DFT results

We ran r²SCAN on r²SCAN+rVV10 geometries on a Cl atom (bonded to 3 Ru of the surface) of reacted SiMeCl3 (split into CH3Cl2Si (on Ru) and Cl (on Ru)) on pristine ruthenium (0001) substrate (surface coverage 0.99 nm⁻²) (remark: other products may be lower) and found that its Bader charge on Cl in the ground state is -0.49 e, its Cl Bader charge (core-hole state, incl. hole charge) is -0.04 e and its change in adsorbate Bader electron population from the ground state to the core-hole state (overestimates electron transfer) is 0.61.
We ran r²SCAN on r²SCAN+rVV10 geometries on a Cl atom (in Cl2HHfO; bonded to Hf; accepting an H bond from O; Cl-Hf 2.43 Å) of the adsorbed product of the step O-HfCl3* + H2O → O-HfCl2(OH)* + HCl (earlier: HfCl4 binds at O-H and loses Cl as HCl) on hydroxylated α-Al$_2$O$_3$ (0001) facet with bridge-bonded OH at a surface concentration of 15.3/nm² (surface coverage 0.73 nm⁻²) (remark: the product may have lower forms) and found that its Bader charge on Cl in the ground state is -0.70 e, its Cl Bader charge (core-hole state, incl. hole charge) is 0.07 e and its change in adsorbate Bader electron population from the ground state to the core-hole state (overestimates electron transfer) is 0.17.
When a Cl atom (bonded to Zn of the surface; accepting an H bond from O) of reacted GaCl3 (split into Cl2Ga (on O) and Cl (on Zn)) on amorphous InGaZnO$_4$ surface at a coverage of 6.9 OH per nm² (surface coverage 0.86 nm⁻²) is calculated with r²SCAN on r²SCAN+rVV10 geometries (remark: one small patch, and a learned potential made the glass; the surface is metastable, as it has a lower form; other products may be lower), the Bader charge on Cl in the ground state is -0.67 e, the Cl Bader charge (core-hole state, incl. hole charge) is 0.04 e and the change in adsorbate Bader electron population from the ground state to the core-hole state (overestimates electron transfer) is 0.25.
When a Cl atom (bonded to 3 Mo of the surface) of reacted HfCl4 (split into Cl3Hf (on Mo and O) and Cl (on Mo)) on Mo(110) slab with a p(2×1) array of O adatoms in threefold-coordinated hollows (½ monolayer) (surface coverage 0.89 nm⁻²) is calculated with r²SCAN on r²SCAN+rVV10 geometries (remark: other products may be lower), the Bader charge on Cl in the ground state is -0.57 e, the Cl Bader charge (core-hole state, incl. hole charge) is -0.04 e and the change in adsorbate Bader electron population from the ground state to the core-hole state (overestimates electron transfer) is 0.53.
When a Cl atom (in Cl3H2NTa; bonded to Ta; one of 3 alike) of the adsorbed product of the step N-TaCl4* + NH3 → N-TaCl3(NH2)* + HCl (earlier: TaCl5 binds at N-H and loses Cl as HCl) on β-Si$_3$N$_4$ (0001) with surface densities of 6.0 nm⁻² for NH$_2$ and 6.0 nm⁻² for NH (surface coverage 0.67 nm⁻²) is calculated with r²SCAN on r²SCAN+rVV10 geometries (remark: the product may have lower forms), the Bader charge on Cl in the ground state is -0.65 e, the Cl Bader charge (core-hole state, incl. hole charge) is 0.05 e, the change in adsorbate Bader electron population from the ground state to the core-hole state (overestimates electron transfer) is 0.20 and the range of initial-state Cl 2p3/2 core-level shifts among like atoms (max − min) is 0.07 eV.
We ran r²SCAN on r²SCAN+rVV10 geometries on a Cl atom (bonded to Mo) of intact adsorbed MoO2Cl2 on bare Rh(111) (coverage 1.01 per nm²) (remark: at best metastable, as a reacted form is lower; a charge-transfer final state, so the main line may lie higher) and found that its Cl Bader charge (core-hole state, incl. hole charge) is 0.04 e and its change in adsorbate Bader electron population from the ground state to the core-hole state (overestimates electron transfer) is 0.82.
We ran r²SCAN on r²SCAN+rVV10 geometries on a Cl atom (in Cl3HHfLaO2; bonded to Hf; one of 2 alike) of the adsorbed product of the step La-O-H* + HfCl4 → La-O-HfCl3* + HCl (earlier: LaCp3 binds at O-H and loses Cp as CpH, then H2O replaces the grafted group's Cp with OH, releasing CpH (twice)) on hydroxylated α-cristobalite SiO$_2$(101) (single silanols, 4.9 OH/nm²) (surface coverage 0.61 nm⁻²) (remark: the product may have lower forms) and found that its Bader charge on Cl in the ground state is -0.65 e, its Cl Bader charge (core-hole state, incl. hole charge) is 0.10 e, its change in adsorbate Bader electron population from the ground state to the core-hole state (overestimates electron transfer) is 0.09 and its range of initial-state Cl 2p3/2 core-level shifts among like atoms (max − min) is 0.15 eV.
We ran r²SCAN on interstitial Cl in PtAl2 (Fm-3m) (another low site, Cl next to 2 Al and 2 Pt, host Al displaced off the lattice sites, 1.57 Å from the nearest ideal Al site) and found that its partial charge on chlorine from Bader analysis is -0.85 e and its V$_{Bader}$(Cl) is 19.4 Å³.
When the ($\mathrm{Cl_{Se}}$ + $\mathrm{V_{Se}}$) complex in 2H-tungsten diselenide (2H polytype, at the measured lattice, charge +1, atom: Cl with 3 W at 2.43 Å, part of the defect) is calculated with r²SCAN, the ground-state Bader charge of Cl is -0.55 e.
When a Cl atom (bonded to Mo) of intact adsorbed MoCl5 on clean NiSi(010) (Pnma setting, b the shortest axis) (surface coverage 0.89 nm⁻²) is calculated with r²SCAN on r²SCAN+rVV10 geometries (remark: the thin slab distorts; the surface is metastable, as it has a lower form; partly dissociated, with a bond stretched by over 18%; at best metastable, as a reacted form is lower), the Bader charge on Cl in the ground state is -0.50 e.
We ran r²SCAN on r²SCAN+rVV10 geometries on a Cl atom (in Cl3MoO; bonded to Mo, and to Cu of the surface; one of 2 alike) of the adsorbed product of the step MoOCl4 → MoOCl3* + Cl* on bare Cu(111) (coverage 1.14 per nm²) (remark: may be in another magnetic state; the product may have lower forms) and found that its Bader charge on Cl in the ground state is -0.57 e, its Cl Bader charge (core-hole state, incl. hole charge) is -0.02 e and its change in adsorbate Bader electron population from the ground state to the core-hole state (overestimates electron transfer) is 0.68.
When one additional Cl atom incorporated in an amorphous Ru$_{50}$Ta$_{50}$ matrix (in one cell, at the most stable site, with nearby atoms Ru 2.37, Ru 2.48, Ta 2.48, Ru 2.51, Ta 2.62, Ta 2.70 Å away) is calculated with r²SCAN (remark: a learned potential made the glass), the AIM charge of Cl is -0.75 e, the approximate partial volume of Cl is 15.9 Å³ and the maximum host-atom displacement d$_{max}$ (found for ruthenium) is 1.30 angstrom.
When a Cl atom (bonded to Hf, and to Al of the surface; one of 4 alike) of intact adsorbed HfCl4 on clean NiAl(110) surface (surface coverage 1.08 nm⁻²) is calculated with r²SCAN on r²SCAN+rVV10 geometries, the Bader charge on Cl in the ground state is -0.71 e, the Cl Bader charge (core-hole state, incl. hole charge) is -0.06 e and the change in adsorbate Bader electron population from the ground state to the core-hole state (overestimates electron transfer) is 0.53.
We ran r²SCAN on r²SCAN+rVV10 geometries on a Cl atom (bonded to Al and 2 Ru of the surface) of reacted TiCl4 (split into Cl3Ti (on Al and Ru) and Cl (on Al and Ru)) on clean RuAl(110) surface (surface coverage 1.00 nm⁻²) (remark: other products may be lower) and found that its Bader charge on Cl in the ground state is -0.64 e, its Cl Bader charge (core-hole state, incl. hole charge) is -0.11 e and its change in adsorbate Bader electron population from the ground state to the core-hole state (overestimates electron transfer) is 0.54.
When a Cl atom (bonded to Si; one of 3 alike) of intact adsorbed Si2Cl6 on clean MgO(100) surface (surface coverage 0.71 nm⁻²) is calculated with r²SCAN on r²SCAN+rVV10 geometries (remark: a bond of the surface opens), the Bader charge on Cl in the ground state is -0.76 e, the Cl Bader charge (core-hole state, incl. hole charge) is -0.02 e, the change in adsorbate Bader electron population from the ground state to the core-hole state (overestimates electron transfer) is 0.10 and the range of initial-state Cl 2p3/2 core-level shifts among like atoms (max − min) is 0.06 eV.
When a Cl atom (in AlCl2; bonded to Al, and to Ir of the surface) of the adsorbed product of the step AlCl3 → AlCl2* + Cl* on bare Ir(111) (coverage 0.98 per nm²) is calculated with r²SCAN on r²SCAN+rVV10 geometries (remark: the product may have lower forms), the Bader charge on Cl in the ground state is -0.64 e, the Cl Bader charge (core-hole state, incl. hole charge) is -0.07 e and the change in adsorbate Bader electron population from the ground state to the core-hole state (overestimates electron transfer) is 0.56.